First-principles data

the Sc(CH₃)Br₂ + H → ScBr₂ + CH₄ reaction with all species adsorbed on Al/Sc-terminated Al₃Sc(111) was studied in rev-vdW-DF2 (remark: this method puts whole depositions too far uphill), where its reaction energy with each species adsorbed separately equals 0.08 eV. The reaction Si-Si + H2O → Si-OH + H-Si of one molecule with one Si-Si bond in amorphous SiO_x (x = 1.5) in a supercell of composition Si₄₄O₆₆ (attack on Si bonded to 3 O and 1 Si at one representative 2.33 Å bond, displacing Si bonded to 1 O and 3 Si at 104°, 108° and 114° to the breaking bond) was studied in r²SCAN+rVV10 (remark: this method missed its lab check on reaction energies; the glass is a bond-switching model), where its product-state energy with the free molecule plus empty glass as the zero of energy (negative = more stable) equals -0.62 eV. the reaction Ru(CH3)F4* + H* → RuF4* + CH4* on Ru(0001) was studied in r²SCAN+rVV10//rev-vdW-DF2 (remark: this method puts whole depositions too far uphill), where its reaction energy with each species adsorbed separately equals 0.16 eV. Within optB88-vdW//r²SCAN+rVV10, the reaction O-H* + Ru(EtCp)2 → O-Ru(EtCp)* + EtCpH (Ru(EtCp)2 = bis(ethylcyclopentadienyl)ruthenium) at a full inhibitor layer of acetic acid (bound by AcOH + OH* → C2H3O2* + H2O; 6.7 per nm²), less one molecule per cell, on a-HfO₂ with an OH site density of 6.7 sites/nm² (A = 1.19 nm² per cell) (remark: not checked against measurements; a surface atom is drawn up, over an unknown barrier; one patch of a glass that a learned potential made; other bonds change too) is found to have a reaction energy with the products still adsorbed, referenced to the separated reactants of 0.89 eV and a reaction energy including product desorption, relative to the separated reactants of 2.19 eV. the surface reaction cyclo[CH(SiH₂)CHCHCHCH]* → (C5H5)* + SiH₂* over the Si-terminated (111) plane of NiSi₂ was studied in r²SCAN+rVV10//rev-vdW-DF2 (remark: not checked against measurements), where its reaction energy with each species adsorbed separately equals 0.48 eV. Within HSE06-D3(BJ)//r²SCAN+rVV10 with a CCSD(T) cluster correction, the reaction H(g) + H* → H2(g) (abstraction by a radical) at a surface Si atom on H-passivated Si(111) (A = 1.15 nm² per surface cell) (remark: not checked against measurements) is found to have an E_rxn (separated products vs. separated reactants) of -1.13 eV, a ΔE_rxn from the separated reactants to the adsorbed products, prior to desorption of -1.16 eV and an E_des of the gaseous product of 0.03 eV. The reaction OH* + CF3C2H4SH → C3H4F3S* + H2O on a-Al₂O₃ with an OH site density of 7.2 sites/nm² (A = 1.11 nm² per cell) was studied in rev-vdW-DF2//r²SCAN+rVV10 (remark: not checked against measurements; one patch of a glass that a learned potential made; the slab has a lower form), where its reaction energy with the products still adsorbed, referenced to the separated reactants equals -0.79 eV, its reaction energy including product desorption, relative to the separated reactants equals 0.04 eV and its product desorption energy equals 0.83 eV. Within r²SCAN+rVV10, the reaction BH2* + H* → BH* + H2(g) (elimination from an adsorbed fragment; the group's H leaves with the other site's H) at neighbouring atoms of two dimers in one row (Ge-BH2 and Ge-H) on otherwise H-covered Si(001)-2×1 (2.36 nm² cell) (remark: not checked against measurements; other bonds change too; the path's product lies well above the lowest; the surface rearranged as it relaxed) is found to have an energy of reaction to the separated products of 2.06 eV, a surface reaction energy excluding product desorption of 2.00 eV and an E_des of the gaseous product of 0.06 eV. Within RPBE//r²SCAN+rVV10, the reaction NH2* + H* → NH3(g) (recombinative desorption) at an adatom and the nearest rest atom (N-H and Al-NH2) on otherwise H-covered AlN(0001)-2×2 with N adatoms (1.00 nm² cell) (remark: not checked against measurements) is found to have a ΔE_rxn (to separated products) of 3.00 eV, a reaction energy (to the adsorbed products, before desorption) of 1.78 eV and a desorption energy E_des of the gaseous product of 1.22 eV. CH₃C(CH₂)(CH₃)N* → CH₃C(CH₃)N* + CH₂* on W(110) was studied in r²SCAN+rVV10//rev-vdW-DF2 (remark: not checked against measurements), where its reaction energy with each species adsorbed separately equals -0.45 eV. the reaction CH3N(CH2)CH2O* → CH3N(CH2)CHO* + H* on Cu(111) was studied in RPBE//rev-vdW-DF2 (remark: not checked against measurements), where its reaction energy with each species adsorbed separately equals -0.36 eV. Within rev-vdW-DF2, the reaction AlH2(Cp)* → AlH(Cp)* + H* on Al-terminated γ-TiAl(110) (remark: this method puts whole depositions too far uphill; a bond is so stretched that an adsorbate may be little more than its pieces) is found to have a reaction energy with each species adsorbed separately of -0.31 eV. the surface reaction SiCl₂N(C(CH₃)(NCH(CH₃)₂))(CH(CH₃)₂)(ads) → SiClN(C(CH₃)(NCH(CH₃)₂))(CH(CH₃)₂)(ads) + Cl(ads) on CoSi₂(111) (Si termination) was studied in RPBE//rev-vdW-DF2 (remark: not checked against measurements), where its reaction energy with each species adsorbed separately equals -0.10 eV. Within rev-vdW-DF2, the elementary step Rh(CO)* + * → Rh* + CO* on Rh(211) (remark: this method puts whole depositions too far uphill) is found to have a reaction energy with each species adsorbed separately of -0.03 eV. Within rev-vdW-DF2, Al(CH₃)₂Cl* + TaF₅* → Al(CH₃)₂ClF* + TaF₄* on Al₃Ta(110) (Al termination) (remark: this method puts whole depositions too far uphill) is found to have a reaction energy with each species adsorbed separately of -0.35 eV. Within r²SCAN+rVV10//rev-vdW-DF2, loss of a C atom from CHCHC* to give C₂H₂* + C* on an Al-terminated θ-CuAl₂(001) slab (remark: not checked against measurements) is found to have a reaction energy with each species adsorbed separately of 0.41 eV. Within rev-vdW-DF2, Al(CH₃)₃* + TiI₄* → Al(CH₃)₃I* + TiI₃* on Al₃Ti(110) (Al termination) (remark: this method puts whole depositions too far uphill) is found to have a reaction energy with each species adsorbed separately of 0.27 eV. The reaction Ru(EtCp)(dmpd) → Ru(EtCp)* + dmpd* (Ru(EtCp)(dmpd) = (2,4-dimethylpentadienyl)(ethylcyclopentadienyl)ruthenium) on pristine Mo(110) (A = 1.12 nm² per cell) was studied in rev-vdW-DF2//r²SCAN+rVV10 (remark: not checked against measurements), where its reaction energy with the products still adsorbed, referenced to the separated reactants equals -4.84 eV. loss of one H atom from adsorbed CH₂NH₂ to the surface, forming CH₂NH* and H*, on Si-terminated NbSi₂(101̄2) was studied in RPBE//rev-vdW-DF2 (remark: not checked against measurements), where its reaction energy with each species adsorbed separately equals 0.02 eV. Within r²SCAN+rVV10, the etch step (*Ge)2GeCl2 → the surface without it + GeCl2(g) (GeCl2 leaving; once the site has reacted with 1 Cl2) on dimer-reconstructed Ge(100)-(2×1) surface with each dimer atom capped by one Cl (surface area of 1.28 nm² per cell) (remark: this method missed its lab check on desorption; includes the strain of a crowded layer) is found to have an E_rxn to the isolated products of 0.99 eV and a desorption energy (E_des) of the gas-phase product of 0.34 eV. Within r²SCAN+rVV10//rev-vdW-DF2, the decomposition of surface-bound SiF₄ to surface-bound SiF₃ and fluorine adatom on Ir(211) (remark: not checked against measurements) is found to have a reaction energy with each species adsorbed separately of -0.37 eV. CHNH* dissociation to CH* + NH* on Mo₃Si(110)-Si was studied in r²SCAN+rVV10//rev-vdW-DF2 (remark: not checked against measurements), where its reaction energy with each species adsorbed separately equals -0.30 eV. The reaction MoO2Cl2 → MoOCl2* + O* at a full inhibitor layer of butanethiol (bound by BuSH → C4H9S* + ½ H2; 6.1 per nm²) on pristine Co(0001) (A = 1.47 nm² per cell) was studied in r²SCAN+rVV10 (remark: not checked against measurements; the inhibitors move aside, over an unknown barrier), where its reaction energy with the products still adsorbed, referenced to the separated reactants equals -0.02 eV. Within rev-vdW-DF2 on r²SCAN+rVV10 geometries, the reaction Si-O + H2 → Si-H + H-O of one molecule with one Si-O bond in amorphous-phase Si₂N₂O (average of 3 typical bonds) (remark: the same calculation in r2SCAN+rVV10 missed its lab check on reaction energies; a learned potential made the glass; at some sites the attacked bond doesn't fully break) is found to have a product-state energy with the free molecule plus empty glass as the zero of energy (negative = more stable) of 2.03 eV. the reaction tmeda* → CH3N(CH2)CH2CH2N(CH3)CH3* + H* on Al/Co-terminated CoAl(110) (tmeda: tetramethylethylenediamine) was studied in RPBE//rev-vdW-DF2 (remark: not checked against measurements), where its reaction energy with each species adsorbed separately equals -0.19 eV. Within rev-vdW-DF2//r²SCAN+rVV10, the reaction O-AlMe2* + OH → O-AlMe(OH)* + Me (ligand's substitution by a radical; following O-H* + AlMe3 → O-AlMe2* + CH4; the grafted Al is bonded to one O and one OH of the surface) on hydroxylated α-cristobalite SiO₂(101) (single silanols, 4.9 OH/nm²) (in-plane supercell area of 1.63 nm²) (remark: not checked against measurements) is found to have an energy of reaction ΔEr (reactants and products both separated) of -2.32 eV, an energy of the separated products relative to the separated reactants for the best site identified of -2.47 eV, an energy of the adsorbed products relative to the separated reactants, prior to desorption of -2.51 eV and a desorption energy E_des of the gaseous product of 0.19 eV. Within r²SCAN+rVV10//rev-vdW-DF2, loss of one I atom from adsorbed TaI₅ to the surface, forming TaI₄* and I*, on Si-terminated TaSi₂(101̄2) (remark: this method puts whole depositions too far uphill; the surface itself rearranges) is found to have a reaction energy with each species adsorbed separately of -1.45 eV. The reaction O-H* + Hf(OiPr)4 → O-Hf(OiPr)3* + iPrOH (Hf(OiPr)4 = tetraisopropoxohafnium) on native oxide of molybdenum, modeled as amorphous MoO₃ with 4.1 OH per nm² (A = 1.46 nm² per cell) was studied in optB88-vdW//r²SCAN+rVV10 (remark: not checked against measurements; one patch of a glass that a learned potential made), where its reaction energy with the products still adsorbed, referenced to the separated reactants equals -2.09 eV, its reaction energy including product desorption, relative to the separated reactants equals -1.23 eV and its product desorption energy equals 0.86 eV. the SiH(a) → H(a) + Si(a) dissociation step on the Si-terminated (112) facet of tetragonal WSi₂ was studied in rev-vdW-DF2 (remark: not checked against measurements), where its reaction energy with each species adsorbed separately equals -0.42 eV. The reaction O-H* + MoO2Cl2 → O-MoO2Cl* + HCl at a full inhibitor layer of trimethoxy(propyl)silane (bound by Si(nPr)(OMe)3 + H* → SiC5H13O2* + CH4O; 1.8 per nm²) on TiN(111) with a full monolayer of O at the next-layer N lattice sites and 1/3 ML H bonded to O (A = 1.62 nm² per cell) was studied in r²SCAN+rVV10 (remark: not checked against measurements; other bonds change too), where its reaction energy including product desorption, relative to the separated reactants equals -0.09 eV. Within optB88-vdW//rev-vdW-DF2, CH₂NH₂* dissociation to CH₂NH* + H* over the hexagonal MoSi₂(101̄1) surface with Si termination (remark: not checked against measurements; the surface itself rearranges) is found to have a reaction energy with each species adsorbed separately of -0.45 eV. Within r²SCAN on r²SCAN+rVV10 geometries, the reaction P=O + HF → P(F)-OH of one molecule with one P=O bond in BPSG (Si₂₈B₆P₄O₇₅ model, Si:B:P = 14:3:2) (one reaction site chosen for a low transition state: 1.45 Å double bond, attacked P 4-fold coordinated by O, doubly bonded O coordinated to 1 P) (remark: the same calculation in r2SCAN+rVV10 missed its lab check on reaction energies; the glass is a bond-switching model) is found to have a product-state energy with the free molecule plus empty glass as the zero of energy (negative = more stable) of 0.13 eV.